Calculated properties

With r²SCAN + T-matrix, we obtain for O on the N site (O_N) in w-AlN (q = -1, O displaced from the lattice site after relaxation) (remark: not checked against measurements; the defect's scattering is probably a little low; a charged defect's resonance can depend on the cell's size) a lowest phonon scattering resonance frequency (sharp or broad) from phase-shift analysis of 2.6 THz.

With HSE06 (partly with r²SCAN force constants) + T-matrix, we obtain for Sc on C's site in 4H-SiC (P63mc) (4H polytype, hexagonal (h) C site, charge +3, 2 unpaired electrons, Sc relaxed off the site, like an interstitial beside a vacancy) (remark: not checked against measurements; the defect's scattering is probably a little low; a charged defect's resonance can depend on the cell's size; leaves out scattering by the defect's spin or reorientation; from a small supercell, whose images affect the defect strongly) a lowest phonon scattering resonance frequency (sharp or broad) from phase-shift analysis of 4.7 THz.

Calculations on Pb on the Ga site (Pb_Ga) in zinc-blende GaAs (F-43m) (charge state +1) with HSE06 (partly with r²SCAN force constants) + T-matrix (remark: not checked against measurements; the defect's scattering is probably a little low; a charged defect's resonance can depend on the cell's size; from a small supercell, whose images affect the defect strongly) yield a lowest phonon scattering resonance frequency (sharp or broad) from phase-shift analysis of 1.7 THz.

With r²SCAN + T-matrix, we obtain for V_Si in diamond cubic Si (charge state +2) (remark: not checked against measurements; the change in the bonds probably reaches beyond the atoms calculated; a lower structure may have been missed; this charge state may not be the stable one; rough, as an atom is too loosely held to be harmonic; sensitive to a small gap between the defect's levels) a lowest phonon scattering resonance frequency (sharp or broad) from phase-shift analysis of 2.3 THz.

With PBEsol (partly with r²SCAN force constants) + T-matrix, we obtain for an interstitial Ni atom (Ni_i) in corundum (Al2O3) (defect charge +2, spin magnetic moment 2 μB) (remark: not checked against measurements; the defect's scattering is probably a little low; a charged defect's resonance can depend on the cell's size; leaves out scattering by the defect's spin or reorientation) a lowest phonon scattering resonance frequency (sharp or broad) from phase-shift analysis of 5.8 THz.

Calculations on an interstitial P atom (P_i) in alpha-Ge (charge state -1) with HSE06 (partly with r²SCAN force constants) + T-matrix (remark: not checked against measurements; rough, as its electronic state depends on the k-points; rough, as an atom is too loosely held to be harmonic) yield a lowest phonon scattering resonance frequency (sharp or broad) from phase-shift analysis of 1.5 THz.

With PBEsol (partly with r²SCAN force constants) + T-matrix, we obtain for Pt on Si's site in beta-Si3N4 (P63/m) (charge -4, Pt relaxed off the site) (remark: not checked against measurements; the defect's scattering is probably a little low; a charged defect's resonance can depend on the cell's size; this method makes the pure crystal's conductivity far too high) a lowest phonon scattering resonance frequency (sharp or broad) from phase-shift analysis of 2.3 THz.

With PBEsol (partly with r²SCAN force constants) + T-matrix, we obtain for an interstitial Si atom (Si_i) in cubic diamond (C) (charge state -1, 1 unpaired electron) (remark: not checked against measurements; leaves out scattering by the defect's spin or reorientation; from a small supercell, whose images affect the defect strongly) a lowest phonon scattering resonance frequency (sharp or broad) from phase-shift analysis of 6.5 THz.

With r²SCAN + T-matrix, we obtain for Zn on the B site in c-BAs (defect charge of -1) (remark: not checked against measurements) a lowest phonon scattering resonance frequency (sharp or broad) from phase-shift analysis of 3.6 THz.

With PBEsol (partly with r²SCAN force constants) + T-matrix, we obtain for an interstitial N atom (N_i) in B1 MgO (charge state -1) (remark: not checked against measurements; the defect's scattering is probably a little low; a charged defect's resonance can depend on the cell's size; rough, as an atom is too loosely held to be harmonic) a lowest phonon scattering resonance frequency (sharp or broad) from phase-shift analysis of 1.7 THz.

Calculations on interstitial H in wurtzite InN (P63mc) (charge +1) with PBEsol (partly with r²SCAN force constants) + T-matrix (remark: not checked against measurements; the defect's scattering is probably a little low; a charged defect's resonance can depend on the cell's size; from a small supercell, whose images affect the defect strongly; the host's gap nearly or wholly closes in this functional; rough, as an atom is too loosely held to be harmonic) yield a lowest phonon scattering resonance frequency (sharp or broad) from phase-shift analysis of 2.3 THz.

With PBEsol (partly with r²SCAN force constants) + T-matrix, we obtain for Pt on the Zn site (Pt_Zn) in zincite (ZnO) (neutral off-site Pt, 2 unpaired electrons) (remark: not checked against measurements; leaves out scattering by the defect's spin or reorientation; sensitive to a small gap between the defect's levels) a lowest phonon scattering resonance frequency (sharp or broad) from phase-shift analysis of 0.97 THz.

Calculations on Si on the In site (Si_In) in zinc-blende InP (charge state +1) with PBEsol (partly with r²SCAN force constants) + T-matrix (remark: not checked against measurements; the defect's scattering is probably a little low; a charged defect's resonance can depend on the cell's size) yield a lowest phonon scattering resonance frequency (sharp or broad) from phase-shift analysis of 2.9 THz.

With HSE06 (partly with r²SCAN force constants) + T-matrix, we obtain for Be on the Ge site (Be_Ge) in zinc-blende Ge0.5Si0.5 (ordered structure, -2 charge state) (remark: not checked against measurements; from a small supercell, whose images affect the defect strongly; the real, disordered material conducts heat much less well) a lowest phonon scattering resonance frequency (sharp or broad) from phase-shift analysis of 4.8 THz.

Calculations on Ni on In's site in zinc-blende InAs (F-43m) (neutral, 3 unpaired electrons) with r²SCAN + T-matrix (remark: not checked against measurements; leaves out scattering by the defect's spin or reorientation; the change in the bonds probably reaches beyond the atoms calculated; the host's gap nearly or wholly closes in this functional) yield a lowest phonon scattering resonance frequency (sharp or broad) from phase-shift analysis of 2.0 THz.

Calculations on Ti on the Sn site (Ti_Sn) in tetragonal rutile SnO2 (charge state q = 0) with r²SCAN + T-matrix (remark: not checked against measurements) yield a lowest phonon scattering resonance frequency (sharp or broad) from phase-shift analysis of 7.6 THz.

With HSE06 (partly with r²SCAN force constants) + T-matrix, we obtain for F on the P site (F_P) in 3C-GaP (q = +2, F displaced from the lattice site after relaxation) (remark: not checked against measurements; the defect's scattering is probably a little low; a charged defect's resonance can depend on the cell's size) a lowest phonon scattering resonance frequency (sharp or broad) from phase-shift analysis of 2.6 THz.

With PBEsol (partly with r²SCAN force constants) + T-matrix, we obtain for Na on the Hf site (Na_Hf) in monoclinic HfO2 (P2_1/c) (charge state -3) (remark: not checked against measurements; the defect's scattering is probably a little low; a charged defect's resonance can depend on the cell's size; the host's anharmonic force constants fit less well than usual) a lowest phonon scattering resonance frequency (sharp or broad) from phase-shift analysis of 4.3 THz.

Calculations on P on the Ga site (P_Ga) in alpha-Ga2O3 (charge state +2) with PBEsol (partly with r²SCAN force constants) + T-matrix (remark: not checked against measurements; the defect's scattering is probably a little low; a charged defect's resonance can depend on the cell's size) yield a lowest phonon scattering resonance frequency (sharp or broad) from phase-shift analysis of 3.3 THz.

Calculations on Ga on the In site (Ga_In) in bixbyite In2O3 (S6 site of the In sublattice, no net charge) with r²SCAN + T-matrix (remark: not checked against measurements) yield a lowest phonon scattering resonance frequency (sharp or broad) from phase-shift analysis of 3.9 THz.

With HSE06 (partly with r²SCAN force constants) + T-matrix, we obtain for Cu on B's site in zinc-blende BP (F-43m) (charge -2) (remark: not checked against measurements; from a small supercell, whose images affect the defect strongly) a lowest phonon scattering resonance frequency (sharp or broad) from phase-shift analysis of 4.5 THz.

Calculations on P on the Ga site (P_Ga) in ZnInGaO4 (R3m) (ordered structure, +2 charge state) with r²SCAN + T-matrix (remark: not checked against measurements; the defect's scattering is probably a little low; a charged defect's resonance can depend on the cell's size; the real, disordered material conducts heat much less well) yield a lowest phonon scattering resonance frequency (sharp or broad) from phase-shift analysis of 4.4 THz.

Calculations on Cd on Ga's site in wurtzite GaN (P63mc) (charge -1) with PBEsol (partly with r²SCAN force constants) + T-matrix (remark: not checked against measurements; the defect's scattering is probably a little low; a charged defect's resonance can depend on the cell's size) yield a lowest phonon scattering resonance frequency (sharp or broad) from phase-shift analysis of 3.1 THz.

Calculations on a Cu atom occupying a B lattice site in BN (F-43m) (q = -1, spin S = 1/2) with r²SCAN + T-matrix (remark: not checked against measurements; the defect's scattering is probably a little low; a charged defect's resonance can depend on the cell's size; leaves out scattering by the defect's spin or reorientation; rough, as its electronic state depends on the k-points; the force constants are rough) yield a lowest phonon scattering resonance frequency (sharp or broad) from phase-shift analysis of 4.9 THz.